Calculated properties

- Eu2H6Ru [Fm-3m]: r2SCAN+rVV10 net magnetic moment 1.56 μB per atom
- Ni24O30RuZn5 [C2/m]: r2SCAN+U density 6.90 g/cm³
- Ba2HfKO7Ta [P4/mmm]: r2SCAN shear modulus 65 GPa, Young's modulus 166 GPa
- Ge3LaNi3 [C2/m]: r2SCAN shear modulus 39 GPa, Young's modulus 104 GPa